Calculated properties

## layered hexagonal ZnO alloyed with Be (25% of the cation sublattice), flat layers imposed, clamped to the wurtzite phase's (0001) plane at +1% biaxial strain, one quasi-random Zn36Be12O48 cell
HSE06 on r2SCAN+rVV10 geometries results
remark: not checked against measurements
energy above the wurtzite film: 208.3 meV per formula unit

## Zn-Ti co-doped h-BN-like AlN (16.7% Zn, 16.7% Ti of cation sites), constrained to be planar, clamped to the wurtzite phase's (0001) plane at +2% biaxial strain, one quasi-random Al32Zn8Ti8N48 cell
r²SCAN results
remark: not checked against measurements
energy above the wurtzite film: 208.1 meV per formula unit

## layered hexagonal (held flat) AlN with Ca on 16.7% of the cation sites and Si on 16.7% of the cation sites, clamped to the wurtzite phase's (0001) plane at +3% biaxial strain, one quasi-random Al32Ca8Si8N48 cell
r²SCAN results
remark: not checked against measurements
energy above the wurtzite film: 320.1 meV per formula unit

## h-BN-like AlN with 6.25% Zr and 2.08% compensating vacancies on the cation sublattice, constrained to be planar, clamped to the wurtzite phase's (0001) plane at +3% biaxial strain, one quasi-random Al44Zr3N48 cell
GGA-PBEsol results
remark: not checked against measurements
energy above the wurtzite film: 111.5 meV per formula unit